DFT results

formula & space group & case & theory & remark & result \\
\hline
SrHgBi & P6$_{3}$mc & - & HSE06 & doubtful & highest Γ-point phonon frequency of the simulation cell 123.3 cm-1 \\
ScAlTe3 & Pmm2 & 2 + 2 superlattice & WC & - & direction-averaged hole mass m$_{h}$ (harmonic mean) 0.754 m0 \\